1. In on Hf's site near the interface of amorphous HfO2 on amorphous In3GaZn2O8, 2.1 Å into the amorphous HfO2 from interface 1, at a site bonded to 8 O: DFT-r2SCAN (remark: one site in one model; involves a charge at which the stack's own anions bond to each other; the same calculation in HSE06 missed its lab check) trap energy ET − EV for the +1/-1 transition, with respect to the a-In3GaZn2O8 valence band 0.04 eV
2. O_i point defect near the interface of a-Al2O3 on a-In3GaZn2O8, 2.8 Å into the amorphous In3GaZn2O8 from interface 1, bonded to 1 In + 1 O + 1 Zn at charge +2, bonded to 1 Al + 2 In + 1 Zn at charge -2: TASK (remark: one site in one model; a metastable level in HSE06; the glass itself may hold the carrier; not converged with the cell's size; its depth differs with its charge; the same calculation in HSE06 missed its lab check) trap energy ET − EV for the 0/-1 transition, with respect to the a-In3GaZn2O8 valence band 1.12 eV